Simulation summary

Compound & System & Functional & Remark & Result \\
\hline
hydroxylated m-ZrO$_2$($\bar{1}$11) surface at a bridging OH coverage of 4.5 nm⁻² & band of the O-H stretch of OH bonded to two Zr (one mode per cell) at the reacting site before the step O-H* + SiMe3(NMe2) → O-SiMe3* + HNMe2, 1.3 nm² per periodic cell & DFT-PBEsol & not checked against measurements & IR band intensity per simulation cell (electric field along the surface normal) 6.7 km/mol \\
amorphous Si3N4 with 4.3 F and 4.3 NH per nm² & band of the Si-F stretch of F bonded to Si (the lower in wavenumber of 2 such; 4 modes per cell), 1.2 nm² per periodic cell & DFT-PBEsol & not checked against measurements; one small patch, and a learned potential made the glass; less sure, as it couples to atoms that were held & IR band intensity per simulation cell (electric field along the surface normal) 51 km/mol \\
Si(100)-(2×1), with one NH2 and one H on each dimer, and every NH2 on the same side of the row & band of the scissor of NH2 bonded to Si (4 modes per cell), 1.2 nm² cell & DFT-PBEsol & not checked against measurements; rough, from few k-points & infrared intensity per cell, sum of the two in-plane polarizations 38 km/mol \\
amorphous SiO$_2$ surface with 4.1 OH groups per nm² & band of the umbrella of CH3 bonded to Si (3 modes per cell) at the reacting site after the step O-H* + SiMe3Cl → O-SiMe3* + HCl, 1.5 nm² per periodic cell & r2SCAN+rVV10 & not checked against measurements; one small patch, and a learned potential made the glass; the product may have lower forms & IR band intensity per simulation cell (electric field along the surface normal) 32 km/mol \\